{"formula": "CdI2-type ZrTe2", "xc": "r2SCAN+D4, from the Fermi surface", "average unscreened plasma frequency [eV]": 1.46}
{"formula": "TiTe3", "sg": "P21/m", "xc": "r2SCAN+rVV10, from the Fermi surface", "average unscreened plasma frequency [eV]": 3.65}